Calculations on the etch step (*O)3SiBr + HCl(g) → (*O)2SiBrCl + *OH (HCl breaking the Si-O back bond) on α-cristobalite SiO₂(101) surface with 4.9 single silanols/nm² (cell area 1.63 nm²) with HSE06-D3(BJ)//r²SCAN+rVV10 with a ωB97M-V cluster correction (remark: r2SCAN+rVV10 missed its lab check on barriers) yield an activation energy E_a with respect to the adsorbed reactant state of 1.88 eV.
Calculations on the reaction AsCl3(g) → AsCl2* + Cl* (dissociative adsorption; the two halves go to the two atoms of one dimer) at whichever two nearby dimer atoms give the lowest path (bare Ge and bare Ge) on bare Ge(001)-2×1 surface (2.56 nm² supercell) with r²SCAN+rVV10 (remark: this method missed its lab check on barriers) yield an energy barrier measured from the adsorbed state of 0.02 eV, an energy of the transition state above the separated reactants of -0.65 eV, a reverse barrier of 1.86 eV and an energetic span of the reaction path (largest rise from any state to a later one) of 0.02 eV.
With rev-vdW-DF2//r²SCAN+rVV10, we obtain for the etch step (*N)2(*NH)Si(NH2) + H2O(g) → (*N)2(*NH)Si(OH) + NH3(g) (H2O replacing NH2) on a-Si₃N₄ surface at coverages of 4.3 nm⁻² for NH₂ and 4.3 nm⁻² for NH (Si center with Si-N distances of 1.71, 1.71, 1.81 and 1.85 Å before reaction, 1.71 Å bond cleaved, 1.16 nm² simulation cell) (remark: r2SCAN+rVV10 missed its lab check on barriers; its edge-sharing tetrahedra may be unusually reactive; one patch of a glass that a learned potential made; one site of one small amorphous model; other bonds change too; the surface is metastable, as it has a lower form) an activation energy E_a with respect to the adsorbed reactant state of 1.54 eV.
Calculations on the reaction Si-H* + AlMe2Cl → Si-Me* + AlHMeCl (ligand's swap with surface hydrogen) on Si(100)-2×1 fully terminated by H–Si–Si–H dimers (cell area 1.18 nm²) with rev-vdW-DF2//r²SCAN+rVV10 (remark: not checked against measurements) yield a reaction barrier with respect to the adsorbed initial state of 1.04 eV, a ΔE_TS (vs. separated reactants) of 0.45 eV, a back-reaction barrier from the surface-bound products of 0.90 eV and an overall activation energy (maximum energy increase from any state to any later state, including desorption) of 1.04 eV.
Calculations on the etch step (*Si)2GeCl2 → the surface without it + GeCl2(g) (GeCl2 leaving; once the site has reacted with 1 HCl) on dimerized Si₀.₅Ge₀.₅(100)-(2×1) with all dimer atoms singly capped by chlorine (at the Ge that starts bonded to Cl at 2.17, Cl at 2.19, Si at 2.41 and Si at 2.43 Å, whose 2.43 Å bond breaks, whose 2.41 Å bond breaks, 1.22 nm² cell) with rev-vdW-DF2//r²SCAN+rVV10 (remark: r2SCAN+rVV10 missed its lab check on barriers; includes the strain of a crowded layer; one random arrangement of the alloy) yield a forward barrier height ΔE‡ of 1.22 eV, a backward barrier from a reaction intermediate of 0.82 eV and an overall activation energy (maximum energy rise from any state to any later state, desorption included) of 1.56 eV.